formula, case, method, remark, bond dissociation energy at 0 K [eV]
gas-phase dissociation CoCp(PMe3) → Co(PMe3) + Cp, -, B2GP-PLYP-D3(BJ)//ωB97X-D3(BJ), not checked against measurements; a ground state's spin is unsure, 4.17
gas-phase dissociation NbCl5(NCMe) → NbCl4(NCMe) + Cl, NCMe: acetonitrile, B2GP-PLYP-D3(BJ)//ωB97X-D3(BJ), not checked against measurements, 2.99